1. PNO in P3₂: PBEsol total energy with respect to the I212121 structure 28.34 meV per atom